First-principles data

Ca4GeS5 [I4/mmm]
functional: hybrid DFT (HSE06)
calculated bandgap: 1.6 eV

OsY2Si2 [C2/m]
functional: DFT (r2SCAN)
calculated bandgap: 0.0 eV

SnTi [P63/mmc], spin-restricted
functional: DFT (r2SCAN)
calculated bandgap: 0.0 eV

Cs2NaTlF6 [Fm-3m]
functional: hybrid DFT (HSE06)
calculated bandgap: 5.7 eV

In2TeSe4 [I4/m]
functional: r2SCAN+rVV10
calculated bandgap: 1.6 eV

SrLiSb [P-6m2]
functional: DFT (LDA)
calculated bandgap: 0.3 eV

Tl2TiS3 [Cmcm]
functional: hybrid DFT (HSE06)
calculated bandgap: 1.5 eV

Cs2Zr3O7 [P-421m]
functional: hybrid DFT (HSE06)
calculated bandgap: 5.3 eV

LaBaNaCl6 [P3]
functional: r2SCAN+rVV10
calculated bandgap: 4.4 eV

Sr2P2O7 [Pnma]
functional: DFT (r2SCAN)
calculated bandgap: 5.9 eV

ZrMgAc2O6 [R-3]
functional: DFT (r2SCAN)
calculated bandgap: 5.1 eV

AgAsOF4 [I-4]
functional: hybrid DFT (HSE06)
calculated bandgap: 3.7 eV

Ag3Cs3As2 [R-3m]
functional: hybrid DFT (HSE06)
calculated bandgap: 2.0 eV

Na2CuAuH6 [I4/mmm]
functional: hybrid DFT (HSE06)
calculated bandgap: 0.2 eV

Bi2PoTe2 [R-3m]
functional: hybrid DFT (HSE06)
calculated bandgap: 0.5 eV

AlCoLi2O4 [R-3m]
functional: r2SCAN+U
calculated bandgap: 3.1 eV

PbSe6Br2 [C2/m]
functional: hybrid DFT (HSE06)
calculated bandgap: 2.0 eV

inverse spinel zinc orthostannate [Imma], start: HSE06
functional: GW (G0W0@HSE06)
calculated bandgap: 3.7 eV

barium iron tantalate [Fm-3m]
functional: hybrid DFT (HSE06)
calculated bandgap: 3.4 eV

GaSi2N2 [P-3m1]
functional: DFT (PBEsol)
calculated bandgap: 0.0 eV

MoTaB4 [P6/mmm]
functional: DFT (r2SCAN)
calculated bandgap: 0.0 eV

α-MoO3·H2O
functional: hybrid DFT (HSE06)
calculated bandgap: 4.7 eV

ordered Cs0.5Rb0.25K0.25I [R-3m]
functional: G0W0 with spin-orbit coupling
calculated bandgap: 6.2 eV

ScTlTe2 [R-3m]
functional: hybrid DFT (HSE06)
calculated bandgap: 0.5 eV

Bi2Au3Na2Cs [R-3m]
functional: r2SCAN+rVV10
calculated bandgap: 0.1 eV

IrCaNaH6 [F-43m]
functional: DFT (r2SCAN)
calculated bandgap: 3.8 eV

MoTiHg3O2F8 [P21]
functional: DFT (r2SCAN)
calculated bandgap: 2.6 eV

Zn3K2SiAs4 [C222]
functional: GW (G0W0@r2SCAN)
calculated bandgap: 1.2 eV

ZrSc2B4S [P-6m2]
functional: DFT (r2SCAN)
calculated bandgap: 0.0 eV

orthorhombic GeS2 [Fdd2]
functional: DD-r2SCANH with spin-orbit coupling
calculated bandgap: 4.2 eV
expt.: GeS2 (phase not stated): band gap = 3.4 eV

PaO2Br [Cmcm]
functional: hybrid DFT (HSE06)
calculated bandgap: 3.8 eV

TiTeSe [P-3m1]
functional: DFT (r2SCAN)
calculated bandgap: 0.0 eV